Formula, System, Functional, Remark, Result
amorphous SiO2 between Ru(0001) electrodes with 1.1 more O per nm², "N on O's site (4.4 Å into the amorphous SiO2 from the electrode's outer plane; nearest its centre are N at 0.0 Å, Si at 1.7 Å and Si at 1.7 Å) in a stack", PBEsol on r²SCAN geometries, atoms' shifts narrowly missed their lab check; one small model of the interface, defect-induced initial-state O 1s CLS of a single atom at 4.0 Å from the centre of the defect -0.62 eV; defect-induced initial-state Si 2p CLS of a single atom at 4.1 Å from the centre of the defect -0.56 eV
α-cristobalite SiO2(101) with 4.9 single silanols per nm², "band of the skeletal bend at CH bonded to two C and Ir (mixed with the skeletal bend at Ir bonded to four C and O; the 3rd highest in wavenumber of 4 such; one mode per cell) at the reacting site after the step O-H* + Ir(MeCp)(chd) → O-Ir(chd)* + MeCpH (chd = 1,3-cyclohexadiene), 1.6 nm² cell", PBEsol, not checked against measurements; the product may have lower forms, infrared band strength per cell for out-of-plane polarisation 0.1 km/mol